Computed values

[MGGAC] V5Cr4 [I4/mmm], (110) surface, 12.3 Å film: vacuum work function = 5.06 eV
[DFT (LDA)] gamma-GaSe [No. 160], Hf_{Ga} (site 2 of 2), 1-in-14 replacement (remark: doubtful: it includes the strain energy of another functional's geometry): substitutional energy = 1.09 eV
[r2SCAN+D3(BJ)] PdPt3Se8 [No. 166], freestanding sheet, 2L: EA = 5.06 eV
[DFT (PBEsol)] Pd3V [No. 194], Ag_{Pd}, 1-in-18 replacement: DOS near E_F (about ±0.4 eV) = 0.947 states/eV per atom, spin polarization near the Fermi level = 47.95 %, net spin magnetization integrated over the cell = 6.766 μB, largest atomic spin magnetic moment = 1.063 μB
[DFT (r2SCAN)] Sr2PdAg [Fm-3m], (110) surface, 13.2 Å film: vacuum work function = 2.49 eV
[TASK] ordered ZrIn0.5Al0.5 [No. 123], (110) face, 4.3 Å thin film (remark: doubtful: the run may have ended in a false, metastable or unconverged electronic or spin state): vacuum work function = 3.44 eV
[MACE-MPA-0 (machine-learned potential)] Co7Ir [No. 225], neutral V_{Co} (next to 12 Co), Ir-rich limit, 32-atom supercell: E_form = 1.68 eV
[DFT (r2SCAN)] La2GdO3, (10-10) thin film, film thickness ~9 Å, plane indexed on the ordered lattice: net spin moment = 1.21 μB/atom
[DFT (r2SCAN)] Cu6Ca3As3SbP2 [No. 157]: density = 5.255 g/cm^3, mean NN distance = 2.467 Å, unit-cell parameter a = 6.994 Å, lattice constant c = 6.789 Å, mean separation ⟨d⟩ between antimony and its 4 closest neighbors = 2.598 Å, mean separation ⟨d⟩ between phosphorus and its 4 closest neighbors = 2.315 Å
[DFT (PBEsol)] RbLiBr2 [Immm], (001) surface, 7.7 Å film: surface energy per unit area = 0.22 J/m2
[r2SCAN+SOC] AuPdLaCa [No. 216], (110) face, 5.1 Å thin film: vacuum work function = 2.63 eV
[hybrid DFT (HSE06)] Ca4SrBaP2Sb2 [No. 107]: θ_D from elastic constants = 195.1 K
[DFT (r2SCAN)] SnPbMgSe3 [No. 156], Li_{Sn}, 1-in-4 replacement: unit-cell parameter a = 4.107 Å, lattice constant c = 10.28 Å, ⟨d_NN⟩ (dopant site, 6-fold coordination) = 2.906 Å, relative variation of the volume per atom = -3.257 %
[hybrid DFT (HSE06)] NiMnGe [No. 62], (001) face, 7.0 Å thin film: computed band gap = 0.00 eV
[DFT (PBEsol)] Ba7Sr4Ca, (10-10) film, about 12 Å thick (on the ordered crystal's own axes), with Eu for the outermost Ba (remark: doubtful: the cells may differ in a second way, such as a distortion that only some of them made, so their differences needn't come from the stated change): mean NN distance = 4.020 Å, vertical height h between the lowest and highest atoms = 8.847 Å, distance from a substituted site to the nearest host atom in the film = 3.923 Å
[Stillinger-Weber (force field)] Cd3Zn2SeS4 [Cm]: cell volume per atom = 23.1 Å³ per atom
[HSEsol] BiCoZr3 [No. 11], (001) face, 13.9 Å thin film: DOS near E_F (about ±0.2 eV) = 0.677 states/eV per atom
[PET-OMat-S (machine-learned potential)] FePd2Mn3Ni9 [Imm2]: cell volume per atom = 12.0 Å³ per atom
[DFT (PBEsol)] CrTa3Ti4N6 [No. 12]: DOS near E_F (about ±0.4 eV) = 0.487 states/eV per atom, enthalpy of mixing ΔH_mix from the I4/mmm end members Ti2Cr2N3 and Ti2Ta2N3 = 8.809 meV per atom
[hybrid DFT (HSE06)] Hf2CN4 [No. 164], (10-11) face, 11.3 Å thin film: computed band gap = 3.79 eV
[DFT (PBEsol)] KTaO3 [C2/c], (110) surface, 7.8 Å film: IP = 5.13 eV
[DFT (PBEsol)] Ca4N2ClI [No. 166], (11-20) face, 7.4 Å thin film: IP = 3.23 eV
[B3PW91] Pb2UTeO8 [No. 14]: computed max. energy gap near E_F = 3.701 eV, computed HOMO-LUMO energy gap ΔE_HL = 3.701 eV
[DFT (LDA)] Sb2SSe2 [No. 166], freestanding sheet, 1L nanosheet: EA = 5.16 eV